Computed values

Formula & Symmetry & System & Method & Remark & Result \\
\hline
product complex (PC) for the ligand exchange Co(CH2CHCH2)(CO)3(g) + SiH2Cl2(g) → CoH(CO)3(g) + SiHCl2CH2CHCH2(g) & - & multiplicity = 1 & ωB97X-D3(BJ) & - & S − S(separated reactants) at 298 K and 1 bar -182.7 J/(mol K); Hirshfeld partial charge summed over the first reactant's atoms -0.04 e \\
P21/c Hf0.5Zr0.5O2 co-doped with 6.25% Al and 6.25% Y on the cation sublattice, charge-compensated by vacancies on 3.12% of O sites & - & fully relaxed Hf14Zr14Al2Y2O62 supercell, one special quasi-random structure & r2SCAN+rVV10 & - & effective CN of Al 5.2; average bond length lav of Al 1.913 Å; effective CN of Hf 6.5; average bond length lav of Hf 2.120 Å; effective CN of Zr 6.5; average bond length lav of Zr 2.129 Å \\
RuAl(110) (clean surface) & - & surface Ru atom (bonded to 6 Al and 4 Ru, and to 2 Cl of the adsorbate; 0.2 Å above the adsorbate-free surface's top heavy atom) beside reacted SiCl4 (split into Cl2Si (on Ru) and 2 × Cl (on Al and Ru)), at a coverage of 1.00/nm² & PBEsol ΔSCF on r2SCAN+rVV10 geometries & its lab check passed, but had no case like this; its calibration, in a metal, may not carry over; other products may be lower & Ru 3d5/2 core-electron binding energy (CEBE) from EF on a scale anchored to one measured line 278.88 eV \\
Ni3Si & Pm-3m & bound F–vacancy pair, with the vacancy on the Si site,, nearest neighbors of F: 12 Ni & RPBE on rescaled r2SCAN geometries & not checked against measurements; it has a very soft mode at the vacancy, so its vibrations are rough & F–vacancy binding energy (relative to interstitial F, positive for attraction, with r2SCAN ZPE correction) 2.75 eV \\
SiMeCl3 adsorbed on amorphous HfO2 with 6.7 OH per nm² & - & adsorbed without dissociation, 0.84/nm² & HSE06-D3//r2SCAN+rVV10 & not checked against measurements; one small patch, and a learned potential made the glass; at best metastable, as a reacted form is lower in r2SCAN+rVV10; a bond of the surface opens & energy of adsorption, negative when adsorption is favorable -1.27 eV \\
gas-phase electron-impact dissociative ionization AlH3(PH3) + e⁻ → H⁺ + AlH2(PH3) + 2e⁻ & - & - & B2GP-PLYP-D3(BJ)//ωB97X-D3(BJ) & not checked against measurements & Eth (thermochemical, 0 K) 17.10 eV \\
beta-Si3N4 & - & O dopant on a N site, on N bonded to 3 Si at 1.73 Å on average, magnetization 1 μB per cell at charge 0 and 0 μB per cell at charge -1 & r2SCAN & one charge is never the lowest (negative U) & configuration coordinate displacement ΔQ for the 0/-1 transition 1.96 amu^½ Å; ΔR_max between charge states 0 and -1 0.34 Å \\
slab model of the antipolar orthorhombic Pbca ZrO2 (010) surface (free-standing, 6 cation layers) & - & bare slab, lateral cell dimensions optimized, areas based on the original cut, indices in the 10.1 × 5.3 × 5.1 Å basis & r2SCAN+rVV10 & not checked against measurements & cation-plane spacing d(1–2), numbered from the outermost plane, mean of top and bottom 2.508 Å; cation-plane spacing d(2–3), numbered from the outermost plane, mean of top and bottom 2.625 Å; cation-plane spacing d(3–4), numbered from the outermost plane, mean of top and bottom 2.621 Å \\
nitrogen vacancy near the Si4O5N2/Si(001) interface & - & site in the amorphous Si4O5N2 film, 0.4 Å off interface 1, CN = 3 (Si) & HISS & one site in one model; the defect moves or rebonds away from this site; the same calculation in HSE06 missed its lab check & (+1/0) charge transition level above the Si VBM 1.27 eV \\
anatase TiO2 with 1 Mg for Ti and 2 Sb for Ti in 8 formula units & - & lowest arrangement found, stress-free, space group P2, the ideal anatase cell's axes a ≤ b & PBEsol & the same calculation in r2SCAN+rVV10 missed its lab check & soft phonon frequency for polarization along a 116 cm⁻¹; soft-mode frequency ωs in the b direction 116 cm⁻¹; soft TO mode frequency for E ∥ c 302 cm⁻¹; proportion of the ionic dielectric response along a arising from the soft phonon 0.19; soft-mode share of the b-axis lattice permittivity 0.19; soft-mode fraction of the ionic dielectric constant along c 0.16 \\
multilayer MoS2 (N = 4 layers) in AbA/BcB/CaC/AbA registry & - & stacking listed bottom to top, anions in uppercase, under an out-of-plane electric field D/ε0, positive pointing up, fixed atomic positions, step = top minus bottom vacuum potential, excluding the drop of the applied field itself & r2SCAN+rVV10 & not checked against measurements & potential step under an external out-of-plane electric field of 2 V/nm 3945.8 mV \\
β-Ga2O3 (space group C2/m) doped with 6.3×10²⁰ cm⁻³ H substituting for 1.11% of the O & - & neutral dopant in a periodic supercell, site coordinated by 3 Ga (1 tetrahedral), undoped r2SCAN lattice parameters, Cs site symmetry, without SOC & TASK on r2SCAN geometries & not checked against measurements; another form is close in energy, and other methods may prefer it & εF − εc 0.725 eV \\
bare Co(0001) as against amorphous SiO2 with 4.1 × 10¹⁴ OH/cm² & - & initial uptake of HfCl4 after the inhibitor ethanol (100 Pa; a layer with a one-molecule gap in each cell wherever it stays), 10 Pa precursor partial pressure & transition-state theory on r2SCAN+rVV10 (no better than guessing on published processes) & this method missed its lab check on sticking probabilities; first steps on ideal surfaces, not a film's selectivity; one patch of a glass that a learned potential made; the limits are for a further step that takes 1 s or no time; the slab has a lower form; this approach missed its lab check on selectivity; uptake on Co(0001) is rough & lower bound on log10 of the ratio of uptake rates, Co(0001) to SiO2, at 150 °C -5.0; lower bound on log10 of the ratio of uptake rates, Co(0001) to SiO2, at 350 °C -4.8; upper limit of log10 of the uptake rate on Co(0001) over that on SiO2 at 150 °C -3.8; upper limit of log10 of the uptake rate on Co(0001) over that on SiO2 at 350 °C -3.5 \\
gas-phase dissociative electron attachment e⁻ + LaCl3(NCMe) → LaCl2(NCMe)⁻ + Cl & - & NCMe: acetonitrile & B2GP-PLYP-D3(BJ)//ωB97X-D3(BJ) & not checked against measurements & Eth (thermochemical, 0 K) 3.29 eV \\
methylated a-SiO2 slab modeling SiOCH, bearing 2.8 Si-CH3 groups and 1.4 OH groups per nm² & - & reaction O-H* + SiH2I2 → O-SiHI2* + H2, 1.45 nm² slab cell, gas phase at 10 Pa & transition-state theory on HSE06-D3(BJ)//r2SCAN+rVV10 & r2SCAN+rVV10 missed its lab check on sticking probabilities; one patch of a glass that a learned potential made; the slab may have a lower form; with estimated vibrations & log10(k/s⁻¹) from the adsorbed state at 250 °C -3.1 \\
RuO4* → RuO3* + O* on Ru(10-15) with 8.9 × 10¹⁴ O atoms/cm² present beforehand & - & simulation cell of 1.35 nm² in the surface plane & r2SCAN+rVV10//rev-vdW-DF2 & the same calculation in rev-vdW-DF2 missed its lab check on clean surfaces' barriers; the barrier may be too high, as the path starts above the reactants' lowest state; the layer rearranges into a higher form than its reference, and a lower one may exist; the search may have missed a lower arrangement of the layer; the saddle is mainly another motion than the bond's breaking & TS energy vs. gas-phase reactant -3.71 eV; transition-state destabilization relative to the clean surface, both energies referenced to the gas (positive = less stable) 3.54 eV \\
amorphous oxide of In and Zn in the atomic ratio 2:1 & - & O atom (bonded to 4 In; 2.48 Å from the defect) at an O vacancy holding one H (charge -1; as H on metal; the missing O was bonded to 3 In; nearest metals In at 2.0 Å, In at 2.0 Å, In at 2.2 Å, In at 3.3 Å and In at 3.8 Å) & r2SCAN & not checked against measurements; a learned potential made the glass; the structure isn't a minimum in HSE06; it may ionize in a larger cell; metals trap two of the electrons, and in HSE06 such forms are almost never as stable as charge +1; includes a lasting rearrangement of the glass; without the cell's charged background, about 0.2 eV higher per unit of positive charge; with the core hole its sign may differ & O 1s binding energy shift without final-state effects, relative to the O average in the defect-free film 0.08 eV; O 1s binding energy shift in the initial-state approximation, relative to the same atom without the defect 0.20 eV \\
Si2CN4 & Aea2 & Al on Si's site & HSE06 & a lower state may be missing; the host's gap may be too narrow; not checked against measurements & acceptor ionization energy (0/-1) 0.63 eV; Ec − ε(0/-1) 5.19 eV \\
wurtzite Al0.67Sc0.33N with Be on 8.33% of the cation sites and O on 8.33% of the anion sites & - & stress-free, one quasi-random Al28Sc16Be4N44O4 cell, uniform polarization reversal through the layered hexagonal structure & HSE06 on r2SCAN+rVV10 geometries & not checked against measurements & activation barrier for ferroelectric switching 92.6 meV per formula unit \\
the reaction SiCl2N(CH3)2* → N(CH3)2* + SiCl2* on Si/Ti-terminated C54-TiSi2(131) (axes a < b < c) & - & - & rev-vdW-DF2 & this method missed its lab check & reaction barrier measured from the adsorbed reactant 1.00 eV \\
O vacancy with 2 added F atoms near the amorphous HfO2/amorphous In2O3 interface & - & 0.6 Å into the a-In2O3 from interface 1 & HISS & one site in one model; a metastable level in HSE06; the same calculation in HSE06 missed its lab check & defect level (+2/+1) above EV of a-In2O3 1.62 eV; defect level (+1/0) above EV of a-In2O3 1.05 eV \\
bare (111)-oriented iridium surface & - & C atom (bonded to F and 2 C, and to Ir of the surface; one of 2 alike) of intact adsorbed hexafluorobutadiene, at a coverage of 0.98/nm² & r2SCAN ΔSCF on r2SCAN+rVV10 geometries & its lab check passed, but had no case like this & C 1s core-electron binding energy (CEBE) from EF on a scale anchored to one measured line 285.29 eV \\
[Fe(OH)(H2O)5]²⁺ complex in water & - & octahedral, S = 5/2 & B3LYP-D4/C-PCM with no outer waters & - & highest harmonic vibrational frequency 3813 cm⁻¹ \\
gaseous W(CO)5(PH3)⁻ & - & doublet, anion of: pentacarbonyl(phosphine)tungsten & ωB97X-D3(BJ) & the ion is at best metastable & charge on the W atom from Hirshfeld population analysis (HPA) -0.06 e; minimum Hirshfeld fragment charge of one carbonyl ligand -0.21 e; max. signed Hirshfeld charge on one CO ligand -0.16 e; Hirshfeld charge of the phosphine ligand 0.04 e; net Hirshfeld spin population at the W site 0.02; lowest CO ligand spin population (Hirshfeld) -0.03 \\
N-doped monoclinic HfO2 (P21/c) with N on 3.12% of anion sites and charge-compensating vacancies on 1.56% of O sites & - & coherent with the polar phase's (111) plane at +2% biaxial strain, in its own energetically preferred orientation, Hf32O61N2 simulation cell & r2SCAN+rVV10 & - & mean Born effective charge on Hf atoms 5.12 e; mean Born effective charge on N atoms -3.06 e; mean Born effective charge on O atoms -2.58 e \\
Ag & Fm-3m & 1/6[11-2](111) slip, normal strain of +3% across the plane (positive = tensile), σ⊥ held at the resulting value and its work included & PBEsol on r2SCAN geometries & not checked against measurements & unstable stacking-fault energy, relaxed only along the normal 92.8 mJ/m²; GSFE at full slip (normal relaxation only) 17.3 mJ/m² \\
gas-phase reaction InH2(NH2) → InH(NH2) + H & - & - & PBE0-D3(BJ) & not checked against measurements & ΔH_diss(298 K) of the bond 290.5 kJ mol⁻¹; reaction entropy change at 298 K, 1 bar 116 J/(mol K) \\
zinc-blende InP & F-43m & H in an interstitial position, charge +1, C3v symmetry, local vibrational mode: the highest of 4 found about its light atoms, mainly a stretch of P-H & PBEsol at r2SCAN's lattice & further local modes may be missing & ω_harm (64-site cell, 1 k-point) 2266 cm⁻¹ \\
a free-standing (100) film of 6 cation layers cut from polar orthorhombic (Pca21) ZrO2 & - & polar axis c, 1×2 cell, bare, doped with 1 Ge for Zr per 51 Å² cell, dopants in the second cation layer & LDA on r2SCAN+rVV10 geometries & the same calculation in r2SCAN+rVV10 missed its lab check; includes the doped film's leaving its phase; includes the doped film's leaving its phase with the dopants in the middle & segregation energy from the film's middle (negative if favorable) -0.020 eV per Ge \\
wurtzite Al0.75Sc0.25N with In on 12.5% of the cation sites & - & stress-free, one quasi-random Al30Sc12In6N48 cell & HSE06 & the same calculation in r2SCAN+rVV10 missed its lab check & kt^2 13.4 % \\
surface reaction SiCl* + H* → HCl* + Si* on the Si-terminated TaSi2(10-12) surface & - & - & harmonic transition-state theory on RPBE//rev-vdW-DF2 & - & log10(kf/s⁻¹) at 200 °C, per site at unit coverages -5.2; log10(kf/s⁻¹) at 300 °C, per site at unit coverages -1.9; log10(kf/s⁻¹) at 400 °C, per site at unit coverages 0.3; base-10 logarithm of the per-site reverse rate constant in s⁻¹ at 300 °C and unit coverages 6.8 \\
gas-phase dissociative electron attachment e⁻ + AlMe2(NCO) → AlMe2⁻ + NCO & - & - & r2SCAN-D4//ωB97X-D3(BJ) & not checked against measurements & Eth (thermochemical, 0 K) 4.56 eV \\